Calculated properties

## monoclinic LaYTl2Te2S2 (P2/m, no. 10)
LDA results
remark: doubtful: it includes the strain energy of another functional's geometry
ΔH_mix relative to LaYTl2S4 (P2/m) and LaYTl2Te4 (P2/m): 83.67 meV per atom